rhombohedral Al3LiCs2F12 [R-3m], Ba incorporated on the Cs sublattice (Ba_Cs) by HSE06 hybrid DFT → trap level Et − Ev (+/0) 8.76 eV, trap depth Ec − Et (+/0) 0.85 eV
baddeleyite-type hafnium(IV) oxide, complex of Si incorporated on the Hf sublattice and an O interstitial (Si_Hf–O_i) by PBE0 → trap level Et − Ev (2+/+) 0.93 eV, trap level Et − Ev (+/0) 1.53 eV, trap level Et − Ev (0/2−) 2.86 eV
triclinic AlK3P2 [P-1], Si incorporated on the Al sublattice (Si_Al), site 2i at 0.34 0.61 0.99 by DD-RSH-CAM (remark: further charges may be stable) → trap level Et − Ev (+/0) 1.63 eV, trap depth Ec − Et (+/0) 0.27 eV
orthorhombic TiGeO4 [Cmmm], Ti interstitial (Ti_i) by HSE06 hybrid DFT → trap level Et − Ev (4+/3+) 2.79 eV, trap depth Ec − Et (4+/3+) 0.10 eV
cubic ordered Mg0.75Zn0.25Se [P-43m], vacancy on the Zn sublattice (V_Zn) by r2SCAN+rVV10 with HSE06 band edges → trap level Et − Ev (−/2−) 1.84 eV, trap depth Ec − Et (−/2−) 1.41 eV
orthorhombic strontium tin oxide [Pnma], vacancy on the Sr sublattice (V_Sr) by HSE06 hybrid DFT → trap level Et − Ev (2+/+) 0.62 eV, trap depth Ec − Et (2+/+) 2.91 eV, trap level Et − Ev (−/2−) 0.95 eV, trap depth Ec − Et (−/2−) 2.59 eV
shcherbinaite (divanadium pentoxide), Mo incorporated on the vanadium sublattice (Mo_V) by HSE06 hybrid DFT (remark: further charges may be stable) → trap level Et − Ev (+/0) 2.44 eV, trap depth Ec − Et (+/0) 0.93 eV
monoclinic Sr2Ge3O8 [C2/m], Cl incorporated on the O sublattice (Cl_O), site 4i at 0.4 0 0.53 by DD-RSH-CAM (remark: further charges may be stable) → trap level Et − Ev (+/0) 5.59 eV, trap depth Ec − Et (+/0) 0.89 eV, trap level Et − Ev (0/−) 5.79 eV, trap depth Ec − Et (0/−) 0.68 eV
tetragonal MgCu2SiS4 [I-42m], vacancy on the S sublattice (V_S) by r2SCAN with HSE06 band edges → trap level Et − Ev (2+/0) 0.58 eV, trap depth Ec − Et (2+/0) 2.39 eV, trap level Et − Ev (0/−) 2.38 eV, trap depth Ec − Et (0/−) 0.59 eV, trap level Et − Ev (−/2−) 2.55 eV, trap depth Ec − Et (−/2−) 0.42 eV
Zn2TeSe [P-4m2], F on Te's site by DD-RSH-CAM → trap level Et − Ev (+/−) 1.58 eV, trap depth Ec − Et (+/−) 0.85 eV
hexagonal Al2CuAgO4 [P-6m2], vacancy on the Cu sublattice (V_Cu) by r2SCAN with HSE06 band edges → trap level Et − Ev (0/−) 0.09 eV, trap depth Ec − Et (0/−) 2.25 eV
tetragonal AlPd2Hf2Sb [I-42d], H interstitial (H_i) by r2SCAN with HSE06 band edges (remark: further charges may be stable) → trap level Et − Ev (+/−) 0.66 eV, trap depth Ec − Et (+/−) 0.02 eV